DFT results

## Pb9Te2Se (C2/m, no. 12)
r²SCAN+SOC results
density of states within about 0.4 eV of the Fermi level: 0.483 states/eV per atom

## NbTaW4 (Cmmm)
DFT-PBEsol results
phonon-limited resistivity at 300 K: 4 μΩ cm

## Ag2PbO2 (C2/c, no. 15), (010) in-plane biaxial strain of +1.2%
PET-OMat-S (machine-learned potential) results
energy relative to the unstrained cell: 1.222 meV/atom
mean in-plane stress, positive in tension: 0.889 GPa

## zinc-blende CdS (F-43m)
hybrid DFT (HSE06) results
computed band gap: 2.1 eV
measured: band gap = 2.42 eV (sphalerite, 298 K)

## K2NiF4-type Ba2ZrO4
rev-vdW-DF2 results
computed smallest direct gap: 3.257 eV

## Y3GaInN5 (Imm2, no. 44)
vdW-DF3-opt2 results
volume: 13 Å³ per atom

## Ag3AuSn2 (P-3m1)
MS0 results
volume: 19 Å³ per atom

## Ca6Mg2C (Fm-3m, no. 225)
SOGGA results
lowest optical phonon at the zone centre (negative if imaginary): 47.33 cm⁻¹

## Hf3N4 (C2/m, no. 12), (001) in-plane biaxial strain of -2.25%
vdW-DF2 results
energy relative to the unstrained cell: 17.00 meV/atom
mean in-plane stress, positive in tension: -8.878 GPa

## TiV2C (Cmcm)
DFT-PBEsol results
remark: without LO-TO splitting
highest zone-center phonon: 552 cm⁻¹

## LaCoNiP2 (I-4m2)
PBEsol+SOC results
magnetic moment: 0.2 μB per atom

## CdIn4P4S (R3m, no. 160)
PBE0 results
volume: 26 Å³ per atom

## BaCuIn5 (P4/mmm, no. 123)
MACE-MPA-0 (machine-learned potential) results
lowest optical phonon at the zone centre (negative if imaginary): -25.13 cm⁻¹

## PdCu4Bi (F-43m, no. 216), in the unit cell of PdCu4Sb
DFT (r2SCAN) results
mean distance to the nearest neighbour: 2.574 Å
mean distance from the Bi site to its 16 nearest neighbours: 2.901 Å

## HfPt2 (Cmcm), on the lattice of TaPt2
DFT (r2SCAN) results
density of states within about 0.2 eV of the Fermi level: 0.557 states/eV per atom
Drude plasma energy (mean over directions): 4.540 eV
resistivity times mean free path, ρλ (mean over directions): 12.09 10⁻¹⁶ Ω m²

## ZrGaAl2 (Fmmm, no. 69)
DFT-PBEsol results
volume: 17 Å³ per atom